Computed values

r2SCAN+rVV10 predicts that Zr₃Se₄ (#176) has an occupation n_4d per Zr atom of 3.1, a mean energy of the filled zirconium 4d states measured from the Fermi level of -3.00 eV, an occupation n_4p per Se atom of 4.5 and a mean energy of the filled selenium 4p states measured from the Fermi level of -4.15 eV.
DFT-r2SCAN gives UNi5Si3 (Pnma) a ΔHf of -0.59 eV atom⁻¹.
DFT-HSE06 predicts that RuYCaSrO₆ (#7) has a calculated energy gap of 2.81 eV.
DFT-r2SCAN gives Pb₃NiTb₅ (#193) a bulk elastic modulus of 63 GPa.